Computed values

HSEsol gives triclinic Mg$_8$Hg$_3$ZnSe$_{12}$ (P1, no. 1) a ΔH$_f$ of -1.08 eV/atom.

DFT (r2SCAN) gives monoclinic Mg$_2$Ge$_2$As$_3$P (C2, no. 5) a ΔH$_f$ of -0.37 eV/atom.